Simulation summary

AgAlSTe (Cc) by PET-MAD-S 1.6 (machine-learned potential) → compression modulus 52 GPa
ordered Ta0.5Nb0.5W (P2/m, #10) by PBEsol → lowest zone-center optical phonon frequency (negative if imaginary) 139.4 1/cm, electron-phonon interaction constant lambda 0.334, conduction-electron mean free path at room temperature 12.96 nm
BaSnF6 (R-3m, #166), +2% [11-20] uniaxial strain, lateral dimensions fixed by DD-RSH-CAM+SOC → calculated E_gap 11.86 eV
Ni4Ag (Immm, #71) by SevenNet-l3i5 (machine-learned potential) (remark: doubtful: it relaxed to a cell whose proportions differ from the given one's by over 8%) → atomic volume 12.5 Å³/atom
CaTlSbBr2Cl4 (C2, #5), uniaxial strain ∥ [001]: +1.5% by r2SCAN → energy relative to the unstrained structure 0.213 meV/atom, uniaxial stress σ (positive in tension) 0.131 GPa
CsRbGeCl4 (I4mm, #107), uniaxial strain ∥ [110]: +2% by HSE06 (remark: doubtful: two programs disagree under PBEsol) → lowest zone-center optical phonon frequency (negative if imaginary) -130.7 1/cm
InN (F-43m, #216), +2.4% [111] uniaxial strain, lateral dimensions fixed by r2SCAN → energy relative to the unstrained structure 6.600 meV/atom, uniaxial stress σ (positive in tension) 5.880 GPa
VTiSiC3 (P3m1, #156), at p = 6 GPa by HISS (remark: without LO-TO splitting) → top zone-centre optical mode 863 1/cm